Relaxed structures from a DFT study of an As vacancy near the interface of Al2O3 on cation-terminated In0.5Ga0.5As(001)

They can include metastable forms and reference structures, such as a clean host or a free molecule. Learned potentials proposed many of the starting structures, and made any amorphous part.

A periodic cell (Al116As95Ga56H4In56O196, charge +1), relaxed in HSE06:
523
Lattice="11.849 11.7451 0 -11.849 11.7451 0 0.4268 0.5867 31.418" pbc="T T T"
In -5.34 5.618 0.037
In -5.351 17.391 0.006
Ga -2.761 3.139 0.104
O -4 10.562 0.138
O 7.867 10.582 0.117
In 0.51 11.834 0.077
In -11.378 11.861 0.055
Ga -2.777 14.87 0.067
Ga 2.658 3.324 0.236
Ga 2.671 15.042 0.244
In -0.416 6.585 0.27
In -0.442 18.353 0.271
In -5.717 11.784 0.476
In 6.139 11.788 0.456
Ga 2.929 9.145 0.825
Ga -8.951 9.164 0.84
Ga -2.891 9.248 0.84
Ga 8.961 9.264 0.833
As 4.395 4.74 1.518
As 4.392 16.468 1.537
As -1.597 16.443 1.647
As -1.588 4.707 1.672
As -4.199 13.536 1.657
As 7.649 13.533 1.664
As -4.316 19.192 1.747
As -4.319 7.438 1.766
As 1.556 7.455 1.819
As -10.163 13.405 1.817
As 1.696 13.394 1.837
As 1.54 19.202 1.824
As -1.301 10.753 1.87
As 10.547 10.76 1.876
As -7.429 10.608 2.017
As 4.434 10.605 2.003
In 0.05 3.198 3.117
In 0.043 14.946 3.105
In -5.918 14.998 3.069
In 5.931 14.985 3.087
Ga 3.109 6.07 3.194
Ga -2.822 12.089 3.224
Ga 9.023 12.083 3.231
Ga -2.96 17.799 3.247
Ga 3.097 17.812 3.2
Ga -2.955 6.058 3.267
In -5.853 8.943 3.286
In 6.004 8.94 3.278
In 0.087 9.096 3.301
In 0.075 20.843 3.311
Ga -8.846 12.08 3.399
Ga 3.016 12.061 3.405
As 1.693 4.609 4.632
As -4.211 10.514 4.628
As 7.637 10.504 4.632
As 1.678 16.348 4.638
As -1.531 1.817 4.717
As -4.321 4.597 4.704
As -1.535 7.561 4.685
As 4.348 7.574 4.737
As -7.382 13.534 4.715
As 4.471 13.515 4.729
As -1.531 13.566 4.714
As -4.325 16.348 4.694
As -1.551 19.302 4.683
As 4.339 19.319 4.741
As -10.168 10.522 4.794
As 1.689 10.51 4.796
In 0.107 6.1 6.114
Ga -2.884 9.055 6.144
In 6.039 11.949 6.136
In -5.811 11.974 6.123
In 0.084 17.842 6.118
In 0.04 0.284 6.162
Ga -2.919 3.195 6.2
Ga 3.043 3.2 6.168
In -5.871 6.106 6.166
In 5.981 6.108 6.168
Ga 3.033 9.046 6.243
Ga 8.952 9.043 6.155
Ga -8.825 9.056 6.239
In 0.046 12.03 6.152
Ga -2.923 14.949 6.194
Ga 3.032 14.926 6.168
As 1.669 1.726 7.634
As -1.509 4.663 7.621
As -4.265 7.595 7.616
As 7.571 7.589 7.641
As -7.422 10.542 7.637
As -1.529 10.53 7.618
As 10.31 10.524 7.624
As 1.67 13.451 7.642
As -1.532 16.412 7.637
As 4.385 16.39 7.639
As 4.394 4.653 7.655
As 1.656 7.557 7.658
As 4.435 10.515 7.655
As -4.26 13.444 7.65
As 7.594 13.425 7.651
As 1.644 19.305 7.65
In 0.065 3.182 9.105
Ga -2.876 6.132 9.072
Ga 3.031 6.102 9.123
In 0.049 9.05 9.089
In 5.975 9.022 9.15
In -5.857 9.052 9.101
Ga -8.808 12.003 9.091
Ga -2.88 11.984 9.107
Ga 3.038 11.966 9.106
Ga 8.955 11.962 9.123
In -5.85 14.931 9.109
In 0.058 14.921 9.095
In 5.975 14.899 9.084
Ga 3.018 17.836 9.104
Ga -2.908 17.868 9.11
In 0.034 20.785 9.089
As -4.262 4.655 10.516
As -10.201 10.519 10.538
As 1.646 4.662 10.592
As 4.39 7.524 10.634
As -1.521 7.567 10.574
As -4.254 10.51 10.565
As 1.666 10.479 10.568
As 7.585 10.493 10.597
As -1.51 13.444 10.586
As 4.39 13.448 10.575
As 10.336 13.443 10.59
As -7.447 13.465 10.583
As -4.284 16.416 10.608
As 1.649 16.388 10.578
As -1.522 19.303 10.59
As 4.404 19.29 10.551
Ga 3.043 3.214 12.017
Ga -2.903 9.027 12.021
Ga 8.933 8.992 12.041
In -5.792 12.033 12.024
In 0.11 11.972 12.043
In 6.001 11.996 12.037
Ga 3.009 14.911 12.03
Ga 8.933 14.944 11.989
Ga -2.869 14.953 12.024
In 6.015 17.839 12.034
Ga 2.99 20.743 11.954
In 0.093 6.147 12.087
Ga 2.963 8.958 12.063
In 11.923 11.952 12.058
In 0.08 17.847 12.079
In 5.966 6.084 12.176
As -7.46 10.474 13.325
As -1.508 10.47 13.449
As 4.365 10.462 13.401
As 1.7 1.763 13.518
As -1.58 4.699 13.514
As -4.225 7.531 13.515
As 10.3 10.459 13.496
As -4.216 13.524 13.512
As 1.657 13.479 13.53
As 7.588 13.524 13.487
As 4.403 16.365 13.481
As 1.662 19.35 13.542
As 4.329 4.573 13.641
As -1.477 16.348 13.56
As -4.212 19.281 13.606
As 1.576 7.588 13.674
In -0.242 2.915 14.799
In -5.887 9.061 14.821
Ga -8.772 11.897 14.795
Ga -2.763 12.037 14.848
In 5.992 9.12 14.901
Ga 3.025 11.904 14.858
Ga 8.928 11.979 14.871
Ga 3.042 17.82 14.936
In -5.824 14.933 15.048
In 5.923 14.893 15.013
In -0.05 20.697 15.026
Ga -2.859 6.147 15.126
In -0.192 8.94 15.111
In 0.088 14.908 15.111
Ga -2.805 17.781 15.076
In 2.844 5.948 15.426
As -4.223 10.576 16.136
As 1.55 22.422 16.234
As 1.561 10.527 16.297
As 7.448 10.736 16.328
As -7.15 13.002 16.303
As 4.509 13.154 16.364
As 4.488 19.29 16.362
As 4.59 7.614 16.501
As -1.41 13.258 16.533
As 10.277 13.304 16.538
As 7.585 16.288 16.507
As 1.775 16.395 16.495
As -4.155 16.268 16.57
As -1.427 19.161 16.675
As -1.446 7.333 16.771
Ga 2.893 20.776 17.39
Ga -3.06 8.989 17.525
Ga 8.833 9.126 17.492
Ga 2.929 8.987 17.602
Ga 3.09 14.603 17.661
In -5.458 6.445 17.806
In -5.321 18.227 17.816
In 0.37 0.514 18.001
Ga -2.887 14.546 18.006
Ga 8.806 14.651 18.019
Ga 1.991 5.752 18.14
In -5.343 11.909 18.05
In 0.519 12.117 18.094
O 1.612 7.641 18.229
Ga -8.371 13.686 18.166
O 1.541 19.731 18.16
In 6.127 12.132 18.32
In 0.537 17.905 18.293
O -4.553 8.195 18.41
O 1.663 2.128 18.521
O 7.515 8.166 18.45
O 1.637 13.828 18.621
O -3.941 13.229 18.935
O 7.865 13.277 18.937
H -2.194 3.753 19.004
O 3.174 9.988 19.043
O -7.405 15.021 19.008
O 4.347 15.082 18.961
H -2.149 15.437 19.044
O -8.997 10.01 19.062
O -3.171 10.192 19.11
O 8.875 10.211 19.084
O 3.447 5.958 19.455
O 3.372 17.764 19.527
O 0.978 4.749 19.55
O -6.101 10.446 19.62
O 4.42 12.47 19.632
O -7.83 12.575 19.627
Al 1.398 20.716 19.591
Al 0.872 8.268 19.672
O 5.943 10.361 19.739
Al 4.709 4.779 19.805
O -0.573 9.23 19.775
Al -4.674 9.343 19.762
Al 7.378 9.339 19.789
O 0.735 16.361 19.773
Al 4.582 16.584 19.803
O -5.721 17.577 19.793
O 6.062 17.595 19.796
O 11.699 11.837 19.943
O -0.267 21.138 19.872
Al 1.254 3.03 19.989
O -0.187 11.675 19.986
Al -1.715 10.655 20.117
Al 10.27 10.687 20.143
Al -7.841 10.865 20.11
Al 1.187 14.697 20.089
Al 4.189 10.792 20.16
O -0.013 18.726 20.461
O -0.026 7.064 20.642
Al 4.42 14.002 20.6
Al -7.409 14.023 20.716
O -0.28 2.625 20.753
O 2.249 8.295 20.836
Al -3.809 13.212 20.765
Al 8.059 13.259 20.755
O -0.345 14.22 20.825
O -5.535 13.942 20.934
O 6.322 13.98 20.917
O 2.315 20.071 20.949
Al 3.168 6.842 20.969
Al 3.114 18.55 21.014
O 2.65 2.98 21.081
Al 0.517 5.52 21.107
O -2.252 12.256 21.105
O 9.641 12.299 21.114
O 2.637 14.688 21.107
O 7.276 8.217 21.202
O -4.714 8.274 21.208
Al 0.479 17.27 21.245
Al -0.786 20.108 21.336
Al -5.654 6.729 21.363
Al 6.288 6.725 21.354
Al -0.959 8.418 21.436
O -7.039 15.784 21.419
O 4.79 15.784 21.389
O -2.219 21.303 21.385
O -2.336 9.642 21.479
O -3.245 14.842 21.511
O 8.619 14.887 21.474
Al -0.383 12.559 21.619
Al 11.485 12.676 21.63
O -8.629 10.633 21.771
O 3.276 10.614 21.788
Al -1.503 3.329 21.884
O 2.172 5.658 21.881
O 4.618 6.938 21.913
O -4.467 11.91 21.932
O 7.42 11.978 21.938
Al -1.505 15.018 21.946
Al 6.741 15.463 21.909
Al -5.039 15.425 21.953
O 2.136 17.409 22.003
O 4.563 18.681 22.002
O -0.838 4.959 22.124
O -7.481 12.901 22.204
O 4.358 12.952 22.194
O -0.872 16.659 22.22
Al 2.168 9.27 22.349
O 6.972 17.214 22.341
Al 3.09 4.131 22.435
O -10.536 12.717 22.371
O 1.289 12.657 22.385
O -4.863 17.191 22.368
O -2.032 7.427 22.478
Al -3.437 8.605 22.536
O 0.338 9.116 22.474
Al 3.097 15.834 22.456
O -1.891 19.16 22.468
Al -3.288 20.321 22.5
O 0.39 20.811 22.531
Al 2.201 21.005 22.457
Al 6.043 12.867 22.617
Al -5.803 12.807 22.659
Al -2.826 11.467 22.802
Al 9.044 11.537 22.804
Al -8.952 12.084 22.846
Al 2.921 12.093 22.818
O -0.957 11.453 23.024
O 10.929 11.471 22.999
O -0.778 2.34 23.174
O -0.797 14.082 23.267
Al -1.525 6.044 23.422
O -5.278 14.427 23.385
O 6.587 14.475 23.36
O 2.891 8.097 23.526
Al -1.533 17.787 23.486
O 1.64 3.798 23.592
O 1.64 15.491 23.62
O 2.908 19.867 23.636
O 4.181 4.794 23.696
O -3.312 9.98 23.719
O 8.621 9.995 23.654
O 4.186 16.519 23.703
Al 1.107 2.099 23.775
Al 3.847 6.595 23.813
Al 0.012 10.262 23.812
Al 1.078 13.8 23.786
Al 3.812 18.317 23.824
O -4.183 19.465 23.832
Al 0.005 21.998 23.8
O -4.278 7.706 23.86
O -2.96 12.901 23.947
O 8.905 12.953 23.945
Al -4.495 5.989 24.021
O 1.836 10.34 24.009
O 1.857 22.126 24.036
Al -4.545 17.773 24.057
O -2.837 5.186 24.198
O -2.866 16.956 24.255
O -0.081 6.391 24.397
O -5.62 12.194 24.407
O 6.239 12.24 24.379
O 2.833 13.031 24.356
O -9.01 13.061 24.357
O -0.062 18.106 24.436
Al -4.451 13.503 24.619
Al 7.395 13.553 24.597
Al 1.208 5.158 24.711
O 5.343 6.872 24.682
Al 1.209 16.849 24.737
O 5.258 18.555 24.788
Al -1.503 13.438 24.912
Al 10.363 13.464 24.889
Al 2.434 8.97 25.007
Al -3.671 8.947 25.136
Al 8.231 8.978 25.087
Al 2.437 20.76 25.089
O 0.286 1.503 25.21
O 2.651 6.004 25.216
O -0.798 9.579 25.217
O 0.274 13.195 25.231
Al -6.771 16.375 25.224
O -5.024 16.548 25.235
Al 5.079 16.468 25.25
O 6.854 16.568 25.237
O -0.772 21.332 25.223
O 2.649 17.691 25.26
O -5.479 9.552 25.44
O 6.41 9.589 25.382
O -2.323 19.347 25.548
O -2.366 7.586 25.558
Al -3.261 4.17 25.702
Al -0.43 7.799 25.682
Al -3.279 15.905 25.717
Al -0.407 19.532 25.693
O -1.556 3.398 25.751
O -1.578 15.119 25.797
Al -6.44 8.164 25.933
Al 5.447 8.202 25.863
Al -5.733 11.234 25.899
Al 6.128 11.265 25.855
Al -8.125 13.223 25.893
Al 3.732 13.244 25.876
O -7.194 14.78 25.96
O 4.66 14.816 25.96
O 1.28 8.336 26.148
O 3.76 8.774 26.128
O -3.976 14.283 26.058
O 7.891 14.296 26.058
O 1.279 20.083 26.195
O 3.749 20.547 26.217
O 1.07 4.353 26.286
O -2.078 12.266 26.297
O 9.802 12.279 26.267
O 1.061 16.059 26.322
O 4.625 11.848 26.535
O -7.238 11.837 26.559
O -3.226 9.718 26.709
O 8.642 9.738 26.677
Al -1.536 10.526 26.692
Al 10.335 10.535 26.685
Al 0.764 1.088 26.827
Al 0.778 12.809 26.836
O 4.554 5.383 26.852
O 4.56 17.127 26.926
Al 2.651 5.145 26.995
O -0.675 6.602 27.034
O 6.613 7.5 27.048
Al 2.646 16.868 27.026
O -0.674 18.329 27.045
Al -2.436 18.421 27.041
O 0.285 22.957 27.046
Al -0.39 3.707 27.076
Al -2.441 6.678 27.062
O -5.239 7.48 27.1
O 0.272 11.194 27.052
O -9.43 13.263 27.12
O 2.43 13.253 27.117
Al -0.4 15.419 27.105
O -4.871 12.08 27.239
O 6.991 12.088 27.206
O -3.114 16.825 27.247
O -3.075 5.06 27.25
Al 8.507 13.047 27.36
Al -3.359 13.064 27.398
Al 2.639 8.133 27.529
Al 2.625 19.869 27.587
Al -6.98 15.445 27.724
Al 4.883 15.431 27.728
O -0.269 2.111 27.852
O 1.957 6.498 27.945
O -0.266 13.819 27.877
Al 7.674 8.868 28.009
O 1.947 18.224 27.98
Al 5.625 6.366 28.082
Al -4.181 8.851 28.051
Al 5.632 18.087 28.138
O 3.124 3.853 28.185
O -0.988 9.46 28.198
O 3.131 15.573 28.21
O -0.987 21.232 28.203
O 4.208 7.604 28.33
Al 5.448 12.146 28.346
Al 0.304 6.243 28.428
O 6.101 9.728 28.418
Al -6.409 12.168 28.375
O -5.584 16.405 28.449
Al 0.289 17.965 28.444
O -2.953 19.241 28.445
O 4.199 19.335 28.381
O -2.952 7.475 28.483
O -5.74 9.706 28.476
O -6.923 13.886 28.477
O 4.939 13.866 28.469
O 8.855 14.437 28.524
O -3.11 14.458 28.528
O 6.308 16.369 28.461
O 2.01 9.548 28.636
Al 0.41 10.412 28.591
Al 0.396 22.202 28.606
O -0.058 4.533 28.668
Al -3.848 16.009 28.712
Al 8.048 15.98 28.717
O -0.072 16.253 28.694
O 1.989 21.309 28.668
O 9.259 12.083 28.82
Al -8.752 13.739 28.756
Al 3.108 13.721 28.754
O -2.585 12.104 28.866
O 3.747 11.921 29.134
O -8.111 11.94 29.151
Al 10.576 13.202 29.21
Al -1.194 13.11 29.251
Al -6.636 8.569 29.434
Al 5.223 8.583 29.388
Al -1.826 20.244 29.44
Al -1.818 8.491 29.458
O -3.352 9.535 29.507
O 8.475 9.532 29.491
O 6.184 7.123 29.724
O -0.356 7.214 29.671
Al -8.797 10.502 29.749
Al 3.061 10.486 29.733
O -0.036 11.747 29.721
O -0.382 18.95 29.672
O -0.074 23.559 29.702
O -5.677 7.101 29.772
Al -3.765 11.18 29.789
Al 8.091 11.181 29.77
O -5.319 12.055 29.848
O 6.538 12.051 29.828
O 1.734 2.168 29.908
O 1.737 13.875 29.911
Al 0.647 3.565 30.015
Al 0.653 15.279 30.025
O -3.529 4.747 30.445
O -3.548 16.515 30.438
O 4.202 9.378 30.549
O -0.952 2.714 30.555
O -7.665 9.39 30.573
O -0.949 14.417 30.555
H -7.722 15.018 30.675
H 4.143 14.978 30.695
O 1.49 4.672 31.073
O 1.501 16.377 31.084
O -1.4 8.771 31.193
O -9.701 10.791 31.227
O 2.168 10.764 31.219
O -1.402 20.542 31.175
